Computed values

Q: What does CCSD(T) with measured sublimation enthalpies give for the reaction Rh(hfac)(CO)2(g) + 17/2 H2(g) → Rh(s) + 4 CO(g) + 3 CH4(g) + 6 HF(g) (hfac: hexafluoroacetylacetonate)?
A: The enthalpy change of the reaction at 298 K is -4.70 eV.

Q: What does ωB97M(2) with measured sublimation enthalpies give for the reaction WCl₆(g) + 3/2 Si₂H₆(g) → W(cr) + 3 SiCl₂(g) + 9/2 H₂(g) (remark: the same calculation in ωB97M-V missed its lab check)?
A: The enthalpy change of the reaction at 298 K is -0.14 eV.